Al-site Ga near the a-Al₂O₃/a-In₃GaZn₂O₈ interface, a-Al₂O₃ side, 2.3 Å from interface 2, site with 4 O nearest neighbors by TASK (remark: one site in one model; shallow levels aren't counted) => stable charge across the gap of amorphous In3GaZn2O8 0.00 e
Ga interstitial near the amorphous HfO₂/amorphous In₃GaZn₂O₈ interface, 2.6 Å into the amorphous In3GaZn2O8 from interface 2, bonded to 4 O at charge +3 by r²SCAN (remark: one site in one model; shallow levels aren't counted; includes a wider rearrangement of the stack) => stable charge across the gap of amorphous In3GaZn2O8 3 e